Computed values

Ta2VN3 [Cm] / DFT (PBEsol) / Debye temperature (elastic): 680.2 K
tetragonal NbPd2Pt [P4/mmm, tetragonal] / DFT (PBEsol) / Debye temperature (elastic): 322.8 K
orthorhombic Ta3W6Ti2Nb [Immm, orthorhombic] / DFT (PBEsol) / Debye temperature (elastic): 281.3 K
rhombohedral CsLuO2 [R-3m, rhombohedral] / DFT (PBEsol) / Debye temperature (elastic): 323.4 K
NaCdI3 [C2/m] / r2SCAN+D3(BJ) / Debye temperature (elastic): 111.4 K
MgGa2S2Te2 [C2] / HSE06 hybrid DFT / Debye temperature (elastic): 239.8 K
tetragonal RhCu2Ga [P4/mmm, tetragonal] / HSE06 hybrid DFT / Debye temperature (elastic): 393.2 K
BaCd2F6 [Immm] / DFT (PBEsol) / Debye temperature (elastic): 234.9 K
tetragonal PbCaF4 [I41/amd, tetragonal] / DFT (PBEsol) / Debye temperature (elastic): 302.6 K
ZrGeC2 [P3m1] / DFT (PBEsol) / Debye temperature (elastic): 433.2 K
trigonal Sn3Ge2Si3 [P3m1, trigonal] / DFT (PBEsol) / Debye temperature (elastic): 274.4 K
tetragonal HfZr2Au [P4/mmm, tetragonal] / HSE06 hybrid DFT / Debye temperature (elastic): 269.6 K